Simulation summary

rhombohedral SnSb₂Te₄ in R-3m, two-dimensional (2D) nanosheet, number of layers: 1; rev-vdW-DF2; CBM depth below vacuum: 4.45 eV
orthorhombic Hf₂LaNaO₆ in Imm2; MACE-MPA-0 (machine-learned potential); ω_max(Γ) of the simulation cell: 764.0 cm-1
InGa2AlP4 in Cm; PBEsol; lattice parameter a: 14.58 Å; lattice parameter b: 3.915 Å; c: 6.777 Å; D_calc: 3.924 g cm⁻³; mean nearest-neighbor separation: 2.378 Å; conventional-cell β: 117.6 degrees
berlinite aluminium phosphate; r2SCAN (remark: doubtful: it includes the strain energy of another functional's geometry); ΔE_f: -2.92 eV/atom; vs experiment: formation enthalpy = -1734 kJ/mol (berlinite, hexagonal, 298 K)
monoclinic Al₂ScN₃ in Cc; MACE-MPA-0 (machine-learned potential); bulk modulus B: 156 GPa
hexagonal CoMg₂ in P6₂22; PBEsol; mean atomic volume: 16.6 Å^3/atom
(100) tetragonal TiBrCl surface in P4/nmm, film 6.9 angstroms in thickness; PBEsol; largest on-site spin moment: 2.161 μB
monoclinic Al₄BAs₅ in Cm, neutral Al-site vacancy (site 4 of 4), supercell of 30 atoms; r2SCAN (remark: doubtful: the moment doesn't fit the electron count, so bands are partly filled on this k-mesh); total magnetic moment per cell: 0.756 μB; largest on-site spin moment: 0.188 μB
GeHf3O8 in P-4m2; HSE06@PBE; calculated largest gap near E_F: 6.127 eV; calculated occupied-unoccupied gap: 6.127 eV
(010) monoclinic AlAuAsBr surface in Cc, film 9.1 angstroms in thickness; PBEsol; E_surf: 0.32 J/m2
Cu6HfFeSb4 in I4mm; PBE; average DOS within approximately ±0.4 eV of the Fermi level: 0.484 states/eV per atom; DOS spin polarization near E_F: -25.15 %; largest on-site spin moment: 2.697 μB; alloy formation enthalpy from the P4mm parent compounds Cu₃FeSb₂ and Cu₃HfSb₂: 21.17 meV per atom
(10-11) hexagonal Fe₃Re surface in P6₃/mmc, film 8.8 angstroms in thickness; LDA (remark: doubtful); average DOS within approximately ±0.2 eV of the Fermi level: 1.207 states/eV per atom